Computed values

the gas-phase oxidative addition IrCl(CO)3 + CH3CH2I → Ir(C2H5)ClI(CO)3 by transition-state theory with Eckart tunneling on PBE0-D3(BJ)//ωB97X-D3(BJ) (remark: the same calculation in ωB97M-V missed its lab check on rates; may be far slower at low pressure; backside and radical paths weren't searched) → log10 rate constant (cm3 molecule-1 s-1, 100 °C, high-P limit) -34.0, log10 rate constant (cm3 molecule-1 s-1, 200 °C, high-P limit) -30.0, log10 rate constant (cm3 molecule-1 s-1, 300 °C, high-P limit) -27.4, log10 rate constant (cm3 molecule-1 s-1, 400 °C, high-P limit) -25.5
gas-phase ligand exchange between Ti(CH₃)I₃ and Al(CH₃)₃ to form Ti(CH₃)₂I₂ and Al(CH₃)₂I by transition-state theory with Eckart tunneling on ωB97M-V//ωB97X-D3(BJ) (remark: not checked against measurements; a lower saddle may exist; overstated, as the saddle lies below the reactants) → log10 rate constant (cm3 molecule-1 s-1, 100 °C, high-P limit) -14.9, log10 rate constant (cm3 molecule-1 s-1, 200 °C, high-P limit) -14.9, log10 rate constant (cm3 molecule-1 s-1, 300 °C, high-P limit) -14.9, log10 rate constant (cm3 molecule-1 s-1, 400 °C, high-P limit) -14.9
gas-phase protolysis Ru(CH2CHCH2)2(cod) + HCOOH → Ru(CH2CHCH2)(HCOO)(cod) + CH3CHCH2, cod: 1,5-cyclooctadiene by transition-state theory with Eckart tunneling on ωB97M-V//ωB97X-D3(BJ) (remark: this method missed its lab check on rates; part of the path wasn't followed, so the barrier may be higher; a far lower saddle may exist) → log10 rate constant (cm3 molecule-1 s-1, 100 °C, high-P limit) -20.2, log10 rate constant (cm3 molecule-1 s-1, 200 °C, high-P limit) -19.1, log10 rate constant (cm3 molecule-1 s-1, 300 °C, high-P limit) -18.3, log10 rate constant (cm3 molecule-1 s-1, 400 °C, high-P limit) -17.7
gas-phase ligand exchange between AlF₃ and SiCl(CH₃)₃ to form AlClF₂ and SiF(CH₃)₃ by transition-state theory with Eckart tunneling on PBE0-D3(BJ)//ωB97X-D3(BJ) (remark: not checked against measurements; overstated, as the saddle lies below the reactants) → log10 rate constant (cm3 molecule-1 s-1, 100 °C, high-P limit) -11.8, log10 rate constant (cm3 molecule-1 s-1, 200 °C, high-P limit) -12.3, log10 rate constant (cm3 molecule-1 s-1, 300 °C, high-P limit) -12.7, log10 rate constant (cm3 molecule-1 s-1, 400 °C, high-P limit) -12.9
gas-phase ligand exchange NiCl2 + SiH3N(CH3)2 → Ni(N(CH3)2)Cl + SiH3Cl by transition-state theory with Eckart tunneling on ωB97M-V//ωB97X-D3(BJ) (remark: not checked against measurements; the pair may be trapped as a complex) → log10 rate constant (cm3 molecule-1 s-1, 100 °C, high-P limit) -16.2, log10 rate constant (cm3 molecule-1 s-1, 200 °C, high-P limit) -15.8, log10 rate constant (cm3 molecule-1 s-1, 300 °C, high-P limit) -15.5, log10 rate constant (cm3 molecule-1 s-1, 400 °C, high-P limit) -15.3
the gas-phase abstraction Ti(CH3)Cl3 + SiH3 → Ti(CH3)Cl2 + SiH3Cl by transition-state theory with Eckart tunneling on ωB97M-V//ωB97X-D3(BJ) (remark: not checked against measurements; overstated, as the saddle lies below the reactants) → log10 rate constant (cm3 molecule-1 s-1, 100 °C, high-P limit) -13.3, log10 rate constant (cm3 molecule-1 s-1, 200 °C, high-P limit) -13.4, log10 rate constant (cm3 molecule-1 s-1, 300 °C, high-P limit) -13.4, log10 rate constant (cm3 molecule-1 s-1, 400 °C, high-P limit) -13.4
reaction of Sb(N(CH₃)₂)3 with BH₃ in the gas phase to give SbH(N(CH₃)₂)2 and BH₂N(CH₃)₂ by transition-state theory with Eckart tunneling on r²SCAN-D4//ωB97X-D3(BJ) (remark: not checked against measurements; in ωB97M-V at 300 °C it's limited by collisions, so only an upper bound; overstated, as the saddle lies below the reactants) → log10 rate constant (cm3 molecule-1 s-1, 100 °C, high-P limit) -9.2, log10 rate constant (cm3 molecule-1 s-1, 200 °C, high-P limit) -9.2, log10 rate constant (cm3 molecule-1 s-1, 300 °C, high-P limit) -9.1, log10 rate constant (cm3 molecule-1 s-1, 400 °C, high-P limit) -9.1
gas-phase reaction Hf(CH3)2Cp2 + Si(OH)3(Si(OH)3) → Hf(Si(OH)3)(CH3)2Cp + Si(OH)3(cyclo[CHCHCHCHCH]), second reactant: a molecular model of an oxygen vacancy, which is an Si-Si bond; surface modeled: silica by transition-state theory with Eckart tunneling on PW6B95-D3(BJ)//ωB97X-D3(BJ) (remark: not checked against measurements; another of the model's groups binds in the highest saddle, which may lie too low; part of the path wasn't followed, so the barrier may be higher; a far lower saddle may exist) → log10 rate constant (cm3 molecule-1 s-1, 100 °C, high-P limit) -35.6, log10 rate constant (cm3 molecule-1 s-1, 200 °C, high-P limit) -31.8, log10 rate constant (cm3 molecule-1 s-1, 300 °C, high-P limit) -29.3, log10 rate constant (cm3 molecule-1 s-1, 400 °C, high-P limit) -27.6
reaction of Ta(CH₃)₂Cl₃ with HCl to form Ta(CH₃)Cl₄ and CH₄ in the gas phase by transition-state theory with Eckart tunneling on ωB97M-V//ωB97X-D3(BJ) (remark: this method missed its lab check on rates) → log10 rate constant (cm3 molecule-1 s-1, 100 °C, high-P limit) -18.8, log10 rate constant (cm3 molecule-1 s-1, 200 °C, high-P limit) -17.7, log10 rate constant (cm3 molecule-1 s-1, 300 °C, high-P limit) -16.9, log10 rate constant (cm3 molecule-1 s-1, 400 °C, high-P limit) -16.4
reaction of SiCl(CH₃)₃ with CH₃CH₂OH to form SiCl(CH₃)₂(OCH₂CH₃) and CH₄ in the gas phase by transition-state theory with Eckart tunneling on PBE0-D3(BJ)//ωB97X-D3(BJ) (remark: the same calculation in ωB97M-V missed its lab check on rates) → log10 rate constant (cm3 molecule-1 s-1, 100 °C, high-P limit) -35.9, log10 rate constant (cm3 molecule-1 s-1, 200 °C, high-P limit) -31.6, log10 rate constant (cm3 molecule-1 s-1, 300 °C, high-P limit) -28.7, log10 rate constant (cm3 molecule-1 s-1, 400 °C, high-P limit) -26.7
reaction of SiHClI₂ with HI to form SiHI₃ and HCl in the gas phase by transition-state theory with Eckart tunneling on CCSD(T)//ωB97X-D3(BJ) (remark: the same calculation in ωB97M-V missed its lab check on rates; its basis overbinds saddles with such heavy atoms, so the barrier is probably too low) → log10 rate constant (cm3 molecule-1 s-1, 100 °C, high-P limit) -37.5, log10 rate constant (cm3 molecule-1 s-1, 200 °C, high-P limit) -32.4, log10 rate constant (cm3 molecule-1 s-1, 300 °C, high-P limit) -29.0, log10 rate constant (cm3 molecule-1 s-1, 400 °C, high-P limit) -26.6
reaction of Sn(CH₃)₃Cl with HCl to form Sn(CH₃)₂Cl₂ and CH₄ in the gas phase by transition-state theory with Eckart tunneling on ωB97M-V//ωB97X-D3(BJ) (remark: this method missed its lab check on rates) → log10 rate constant (cm3 molecule-1 s-1, 100 °C, high-P limit) -25.1, log10 rate constant (cm3 molecule-1 s-1, 200 °C, high-P limit) -22.7, log10 rate constant (cm3 molecule-1 s-1, 300 °C, high-P limit) -21.0, log10 rate constant (cm3 molecule-1 s-1, 400 °C, high-P limit) -19.8